Calculated properties

r2SCAN gives Hf4N3Zn in P63/mmc a Hf–N nearest-neighbor distance of 2.23 Å and a Zn–Hf nearest-neighbor distance of 2.88 Å.
r2SCAN+U gives VAsO2Cl in P21/m an As–O nearest-neighbor distance of 1.83 Å, a V–O nearest-neighbor distance of 2.16 Å and a V–Cl nearest-neighbor distance of 2.54 Å.
r2SCAN predicts that C3O9Tm2 in I213 has a C–O nearest-neighbor distance of 1.27 Å and a Tm–O nearest-neighbor distance of 2.29 Å.
r2SCAN+rVV10 predicts that Ba3NP in P63/mmc has a Ba–N nearest-neighbor distance of 2.63 Å and a Ba–P nearest-neighbor distance of 3.59 Å.
r2SCAN+rVV10 gives Np2Rb2S6U in C2/m a U–S nearest-neighbor distance of 2.70 Å, a Np–S nearest-neighbor distance of 2.79 Å and a Rb–S nearest-neighbor distance of 3.35 Å.
r2SCAN gives Ba6CuAg2 in P21/c a Ba–Cu nearest-neighbor distance of 3.11 Å and a Ba–Ag nearest-neighbor distance of 3.43 Å.
r2SCAN predicts that Cu2Ga7Sr3 in R-3m has a Cu–Ga nearest-neighbor distance of 2.52 Å, a shortest Ga–Ga bond length of 2.76 Å, a Sr–Cu nearest-neighbor distance of 3.27 Å and a Sr–Ga nearest-neighbor distance of 3.32 Å.
r2SCAN predicts that Ba2Pd4Sn3Bi in P-4m2 has a Pd–Sn nearest-neighbor distance of 2.70 Å, a Pd–Bi nearest-neighbor distance of 2.81 Å and a Ba–Pd nearest-neighbor distance of 3.57 Å.
r2SCAN predicts that FePS in Pmn21 has a P–S nearest-neighbor distance of 2.19 Å and a Fe–P nearest-neighbor distance of 2.22 Å.
r2SCAN gives Sr2BiSbO6 in Pn-3 a Sb–O nearest-neighbor distance of 1.99 Å, a Bi–O nearest-neighbor distance of 2.31 Å and a Sr–O nearest-neighbor distance of 2.52 Å.
r2SCAN+rVV10 gives ClInSb2Se4 in C2/m a Sb–Se nearest-neighbor distance of 2.62 Å, an In–Se nearest-neighbor distance of 2.64 Å and an In–Cl nearest-neighbor distance of 2.71 Å.
r2SCAN predicts that K3LiNa2O6Po in Cc has a Li–O nearest-neighbor distance of 1.92 Å, a Po–O nearest-neighbor distance of 2.05 Å, a Na–O nearest-neighbor distance of 2.27 Å and a K–O nearest-neighbor distance of 2.55 Å.
r2SCAN+U predicts that Cs2F6Np in P-3m1 has a Np–F nearest-neighbor distance of 2.17 Å and a Cs–F nearest-neighbor distance of 3.05 Å.
r2SCAN predicts that BaSrAl4 in Imm2 has a shortest Al–Al bond length of 2.79 Å, a Sr–Al nearest-neighbor distance of 3.27 Å and a Ba–Al nearest-neighbor distance of 3.34 Å.
r2SCAN predicts that Ba2CaPt4Zn3 in P-4m2 has a Pt–Zn nearest-neighbor distance of 2.56 Å, a Ca–Pt nearest-neighbor distance of 2.81 Å and a Ba–Zn nearest-neighbor distance of 3.40 Å.
r2SCAN+rVV10 predicts that Rb2S6Sr2U in C2/m has a U–S nearest-neighbor distance of 2.57 Å, a Sr–S nearest-neighbor distance of 2.96 Å and a Rb–S nearest-neighbor distance of 3.31 Å.